MgGeO2 [P4/nmm] | rVV10 (remark: doubtful) | hole effective mass (harmonic mean over directions) 2.921 m_0
InGaPSb [I-4m2, tetragonal] | GGA-PBE | energy relative to the Pmm2 ordering 5.760 meV/atom
Zr₂AlN [P6₃/mmc, hexagonal], +1.6% biaxial strain in the (0001) plane | GGA-PBEsol | ε_⊥ (normal to the (0001) plane) -1.131 %
AlGa3SbP3 [R3m], on the lattice of AlGa3AsP3 | HSEsol | computed band gap 1.03 eV
ScSr2VO6 [P4/mmm] | GGA-PBE | computed band gap 0.00 eV
Ca₃La₃CdPb [R-3m, rhombohedral] | GGA-PBE | computed band gap 0.00 eV
PbGeSSe [Pmn21] | GGA-PBE | computed band gap 0.38 eV
Al₅P₃As₂ [R3m, rhombohedral] | GGA-PBEsol | effective mass of electrons 0.32 m_0
Sn₃SiO₈ [Cmmm, orthorhombic], at 15 GPa | AM05 | hole effective mass (harmonic mean over directions) 1.444 m_0
hexagonal NiSe, at 3 GPa | GGA-PBEsol (remark: without LO-TO splitting) | highest Γ-point phonon frequency 246 cm^-1
MnFe₂Co₂Ni₇ [Amm2, orthorhombic] | GGA-PBE | density of states within about 0.4 eV of the Fermi energy 0.779 states/eV per atom | spin polarization ratio near the Fermi energy -31.56 % | largest atomic spin magnetic moment 3.351 Bohr magnetons
Co₂PI [P-6m2, hexagonal], at 15 GPa | SevenNet-0 (machine-learned potential) | atomic volume 14.6 Å³ per atom
Pt₂Ga [P-62m, hexagonal] | LDA | lowest zone-center optical phonon frequency (negative if imaginary) 47.81 cm^-1
BaHg [Pm-3m, cubic] | MS2 (remark: doubtful: it includes the strain energy of another functional's geometry) | ΔH_f -0.54 eV per atom
W3SnS5Se3 [P3m1] | LDA | computed band gap 0.00 eV
Pd₂CuSn [P2₁/m, monoclinic], on the lattice of Ag2CuSn | GGA-PBEsol | density of states within about 0.2 eV of the Fermi energy 0.408 states/eV per atom
KZnInH₆ [P-6m2, hexagonal] | MACE-MPA-0 (machine-learned potential) | ΔH_f 0.09 eV per atom
6H-SiC [P6₃mc, hexagonal], started as P63mc (form 2) | vdW-DF-cx | ΔH_f -0.25 eV per atom [lab value: formation enthalpy -65.2 kJ/mol (6H, 298 K)]
H₂PbFe₂As₂O₁₀ [C2/m, monoclinic] | revPBE | net spin moment 0.58 μ_B/atom
HfZrTi₂Se₈ [Pmm2, orthorhombic] | GGA-PBEsol | computed band gap 0.00 eV
LuZrPtAu₃ [Cm, monoclinic], at 4 GPa | GGA-PBE | computed band gap 0.00 eV
Ni₂Ga₆B₄O₁₇ [Cm, monoclinic] | r²SCAN | largest atomic spin magnetic moment 1.700 Bohr magnetons
KNbCl₆ [F-43m, cubic] | revPBE (remark: doubtful: it includes the strain energy of another functional's geometry) | ΔH_f -1.43 eV per atom
W₃MoO₁₂ [P4, tetragonal], +2% uniaxial strain along [001] | PBE0@PBE | computed direct gap E_g,dir 3.051 eV
GeSe, atomically thin sheet, -1.5% biaxial strain in its plane | r2SCAN+rVV10 | CBM depth below vacuum 3.25 eV
MnFe3 [P-6m2] | MACE-MPA-0 (machine-learned potential) | relative energy vs. the C2/m polymorph -21.28 meV/atom
KScPBr [R3m, rhombohedral] | MACE-MPA-0 (machine-learned potential) | bulk modulus B 37 GPa
Sr₂HfZrO₆ [P4/m, tetragonal], on the lattice of Sr2HfTiO6 | GGA-PBEsol | computed direct gap E_g,dir 3.573 eV
anatase TiO2 [I41/amd] | HSEsol | computed band gap 3.60 eV [lab value: band gap 3.2 eV (anatase)]
Ga4TeSe3 [P-3m1], P-3m1 order with 0% unlike pairs | PBE+D3(BJ) | ΔH_f -0.48 eV per atom
HfZrV2Si4 [Pmm2], at 10 GPa | r²SCAN | a-axis lattice constant 3.507 Å | b-axis length 7.160 Å | cell parameter along the c axis 4.685 Å | D_calc 6.832 g/cm^3 | mean nearest-neighbor separation 2.493 Å | minimum first-shell distance around Si 2.425 Å
SiGe [Imm2, orthorhombic], -0.8% uniaxial strain along [100] | PW91 | hole effective mass (harmonic mean over directions) 0.143 m_0